DFT results

| Crystal | Symmetry | Case | Method | N(E) within ~0.4 eV of E$_F$ [states/eV per atom] |
|---|---|---|---|---|
| SrGe3 | I4/mmm | Ga substituting for Ge (site 2 of 2), 1 in 24 | optB88-vdW | 0.422 |
| scandium silicide Sc$_5$Si$_3$ | P6$_3$/mcm | Bi incorporated on the Si sublattice (Bi$_{\mathrm{Si}}$), site fraction 1/12 | rMS-RPBEl | 0.628 |
| zirconium niobium tungsten carbide Zr$_2$Nb$_2$WC$_5$ | Cm | neutral vacancy on the C sublattice (V$_{\mathrm{C}}$) (site 2 of 5), supercell size: 30 atoms | DFT (r2SCAN) | 0.293 |
| Cu2PSe4 | I-42m | S substituting for Se, 1 in 20 | BEEF-vdW | 0.659 |